| formula | system | theory | remark | result |
|---|---|---|---|---|
| gaseous Rh(OH)2 | name: dihydroxorhodium | G0W0@ωB97X-D3(BJ)//ωB97X-D3(BJ) | not checked against measurements | binding energy of occupied level 13 counted down from the HOMO, degenerate levels counted once 15.8 eV; binding energy of occupied level 14 counted down from the HOMO, degenerate levels counted once 16.3 eV; binding energy of occupied level 15 counted down from the HOMO, degenerate levels counted once 17.2 eV; binding energy of occupied level 16 counted down from the HOMO, degenerate levels counted once 17.7 eV; binding energy of occupied level 17 counted down from the HOMO, degenerate levels counted once 29.8 eV; binding energy of occupied level 18 counted down from the HOMO, degenerate levels counted once 30.5 eV |
| α-cristobalite SiO2(101) with 4.9 single silanols per nm² | band of the O-C stretch of CH3 bonded to O (mixed with the Hf-O stretch of O bonded to C and Hf; the higher in wavenumber of 2 such; one mode per cell) at the reacting site after the step O-Hf(OMe)3* + H2O → O-Hf(OH)(OMe)2* + MeOH (earlier: Hf(OMe)4 monomer binds at O-H and loses OMe as MeOH), 1.6 nm² cell | r2SCAN+rVV10 | not checked against measurements; the product may have lower forms | IR intensity per cell from the dynamic dipole normal to the surface 160 km/mol |